First-principles data

## In5GaTe2Se4, nanosheet, in-plane strain: -3%, biaxial
GGA-PBEsol results
harmonic mean of the directional hole effective masses: 0.215 mₑ
strain energy: 15.82 meV atom⁻¹
mean in-plane 2D stress (positive = tensile): -2.341 N/m

## Na2TaNbO6 [P4/mmm, no. 123], -4.5% biaxial (001) strain at constant perpendicular cell length
GGA-PBEsol results
remark: doubtful
harmonic mean of the directional hole effective masses: 1.545 mₑ

## vacancy-ordered double perovskite rubidium hexachlorotellurate(IV) [Fm-3m, no. 225], ε_biax = -3.6% in the (001) plane
LDA results
harmonic mean of the directional hole effective masses: 1.026 mₑ
strain energy: 11.13 meV atom⁻¹
direction-averaged in-plane stress σ_ip (positive for tension): -1.753 GPa

## SnGeSi10 [Cm]
GGA-PBE results
harmonic mean of the directional hole effective masses: 0.196 mₑ

## SnGeSi2O8 [Imm2, no. 44], +2% biaxial (010) strain at constant perpendicular cell length
BLYP results
harmonic mean of the directional hole effective masses: 1.387 mₑ

## BiIn2GaO6 [R3, no. 146]
vdW-DF-cx results
harmonic mean of the directional hole effective masses: 2.703 mₑ

## ordered W0.5Mo0.5S2 [Pm, no. 6], ε_biax = -0.5% in the (001) plane
GFN1-xTB (tight binding) results
harmonic mean of the directional hole effective masses: 0.766 mₑ
strain energy: 0.574 meV atom⁻¹
direction-averaged in-plane stress σ_ip (positive for tension): -1.084 GPa

## Sc2InGaO6 [P-3m1, no. 164]
PW91 results
harmonic mean of the directional hole effective masses: 0.689 mₑ